Sb2WO6 (Aea2) by PBEsol -> hole effective mass m$_{h}$* harmonically averaged over directions 1.883 m₀
InGaN$_{2}$ (#156), uniaxial strain ε = -1% along [0001] by GLLB-SC -> hole effective mass m$_{h}$* harmonically averaged over directions 0.261 m₀
strontium titanate (#99) by PBEsol (remark: doubtful) -> hole effective mass m$_{h}$* harmonically averaged over directions 1.152 m₀
In$_{2}$GaSe$_{3}$, 2D form, uniaxially strained by -1% along a shortest lattice vector by WC -> hole effective mass m$_{h}$* harmonically averaged over directions 3.219 m₀
Sc$_{3}$InN$_{4}$ (#11), uniaxially strained by +1.5% along [100], zero transverse strain by PBE -> hole effective mass m$_{h}$* harmonically averaged over directions 0.651 m₀, E(ε) − E(0) 2.887 meV atom⁻¹, applied uniaxial stress (σ > 0 for tension) 5.243 GPa
Na2O (Pnma), +3% uniaxial strain along [100], other dimensions held by r²SCAN (remark: doubtful) -> hole effective mass m$_{h}$* harmonically averaged over directions 1.962 m₀
Ta2O5 (Cmmm), +0.5% biaxial strain in the (100) plane by PBE+rVV10L -> hole effective mass m$_{h}$* harmonically averaged over directions 2.184 m₀
Pb3ZrSn2O9 (Pmm2), +1% biaxial strain in the (001) plane by PBEsol (remark: doubtful) -> hole effective mass m$_{h}$* harmonically averaged over directions 1.702 m₀
magnesium chloride (#136), +1% (001) biaxial strain by SCAN -> hole effective mass m$_{h}$* harmonically averaged over directions 1.496 m₀, E(ε) − E(0) 0.943 meV atom⁻¹, average in-plane normal stress (+ tensile, − compressive) 0.749 GPa
Sn$_{2}$SiGeO$_{8}$ (#47), uniaxial strain ε = +0.5% along [100] by PBEsol -> hole effective mass m$_{h}$* harmonically averaged over directions 1.661 m₀, E(ε) − E(0) 0.253 meV atom⁻¹, applied uniaxial stress (σ > 0 for tension) 1.672 GPa
calcium stannate (#221), cell parameters taken from CaTiO$_{3}$ by PBE (remark: doubtful) -> hole effective mass m$_{h}$* harmonically averaged over directions 0.964 m₀
CaPbTi$_{2}$O$_{6}$ (#25) by WC (remark: doubtful) -> hole effective mass m$_{h}$* harmonically averaged over directions 1.380 m₀
La3Ti2N3O4 (I-4m2), +2% uniaxial strain along [110], other dimensions held by PBE -> hole effective mass m$_{h}$* harmonically averaged over directions 0.596 m₀, E(ε) − E(0) 4.519 meV atom⁻¹, applied uniaxial stress (σ > 0 for tension) 5.549 GPa
CsTlGe2Cl6 (P4/mmm) by PBEsol -> hole effective mass m$_{h}$* harmonically averaged over directions 0.053 m₀
LaTaO4 (Cmc21), +1% biaxial strain in the (001) plane by PBE (remark: doubtful) -> hole effective mass m$_{h}$* harmonically averaged over directions 2.157 m₀
SrTiN$_{2}$ (#129), under an applied pressure of 15 GPa by r²SCAN -> hole effective mass m$_{h}$* harmonically averaged over directions 0.377 m₀
ScInN2 (C2/m) by PBE (remark: doubtful) -> hole effective mass m$_{h}$* harmonically averaged over directions 0.619 m₀
InCu$_{7}$O$_{4}$ (#12) by PBE+D3(BJ) -> hole effective mass m$_{h}$* harmonically averaged over directions 1.382 m₀
HfSiN$_{2}$O (#9) by optB88-vdW (remark: doubtful) -> hole effective mass m$_{h}$* harmonically averaged over directions 1.797 m₀
Se$_{2}$SiO$_{6}$ (#14) by LDA -> hole effective mass m$_{h}$* harmonically averaged over directions 2.708 m₀
ScAuC (#186) by PBE -> hole effective mass m$_{h}$* harmonically averaged over directions 0.285 m₀
Sn$_{2}$HfSiO$_{8}$ (#35) by LDA -> hole effective mass m$_{h}$* harmonically averaged over directions 1.645 m₀
Sc$_{2}$InAl$_{2}$N$_{5}$ (#166) by PBE -> hole effective mass m$_{h}$* harmonically averaged over directions 0.637 m₀, G$_{H}$ 125.5 GPa, polycrystalline Young's modulus (Hill) 311.9 GPa, single-crystal elastic constant C11 395.4 GPa, single-crystal elastic constant C12 125.6 GPa
alumina (#148), -1.5% (0001) biaxial strain by PBE -> hole effective mass m$_{h}$* harmonically averaged over directions 1.931 m₀, E(ε) − E(0) 7.500 meV atom⁻¹, average in-plane normal stress (+ tensile, − compressive) -8.507 GPa
CaB2PtO6 (R-3) by PBE -> hole effective mass m$_{h}$* harmonically averaged over directions 2.330 m₀
disilicon dinitride oxide (#36), -1.5% (010) biaxial strain by r²SCAN (remark: doubtful) -> hole effective mass m$_{h}$* harmonically averaged over directions 2.857 m₀
lithium bromide (#194) by GLLB-SC (remark: doubtful) -> hole effective mass m$_{h}$* harmonically averaged over directions 1.318 m₀
wurtzite silicon carbide by PBE+D3 -> hole effective mass m$_{h}$* harmonically averaged over directions 0.726 m₀; vs lab value: SiC (4H, P63mc): hole mass 1 m_e (density-of-states)
boron nitride (#42), uniaxially strained by +2.4% along [100], zero transverse strain by rVV10 -> hole effective mass m$_{h}$* harmonically averaged over directions 0.962 m₀, E(ε) − E(0) 13.18 meV atom⁻¹, applied uniaxial stress (σ > 0 for tension) 19.30 GPa
Y$_{5}$LuTa$_{2}$O$_{14}$ (#12) by PBE -> hole effective mass m$_{h}$* harmonically averaged over directions 2.241 m₀
Zn$_{8}$S$_{5}$Se$_{3}$ (#156), uniaxially strained by +2% along [1-100], zero transverse strain by r²SCAN -> hole effective mass m$_{h}$* harmonically averaged over directions 0.462 m₀, E(ε) − E(0) 2.857 meV atom⁻¹, applied uniaxial stress (σ > 0 for tension) 2.313 GPa
Ba2TiPbO6 (Amm2), +3% biaxial strain in the (001) plane by LDA+U (remark: doubtful) -> hole effective mass m$_{h}$* harmonically averaged over directions 0.818 m₀